DFT results

Task: estimate the LAK on r2SCAN geometries result for an O atom (bonded to 2 Ga and 1 Zn; 3.96 Å from the defect) at interstitial H (charge -1; as a hydroxyl; nearest metals Zn at 2.5 Å, In at 2.5 Å, In at 2.6 Å, Zn at 2.6 Å and In at 3.6 Å) in a-InGaZnO₄ at a low density of 5.24 g/cm³ (remark: such values missed their lab check; a learned potential made the glass; metals trap two of the electrons, and in HSE06 such forms are almost never as stable as charge +1; includes a lasting rearrangement of the glass).
Answer: ¹⁷O quadrupole coupling C_Q (eQV_zz/h) 5.11 MHz